Calculated properties

| Compound | Symmetry | Functional | Remark | Formation energy [eV per atom] | expt. |
|---|---|---|---|---|---|
| La3NiN3 | P4/mmm | vdW-DF-C09 | - | -1.5 | - |
| MnPt2Co3 | C2/m | r2SCAN | doubtful | -0.2 | - |
| Ti5Ir | Cmmm | PBEsol | - | -0.3 | - |
| MgGa | C2/m | PBEsol | - | -0.1 | MgGa (I41/a): formation enthalpy -21.07 kJ/mol (derived from measured fusion and liquid mixing enthalpies, fusion and mixing calorimetry) |
| CaZnSSe | R3m | PET-MAD-S 1.6 (machine-learned potential) | - | -1.4 | - |
| MnPt₂Ni₅ | Cmmm | PBEsol | - | -0.1 | - |
| SrGeS₂O₈ | R3̄m | HSE06 | - | -1.8 | - |
| SrPdFeBi₂ | F222 | r2SCAN | doubtful: it includes the strain energy of another functional's geometry | -0.3 | - |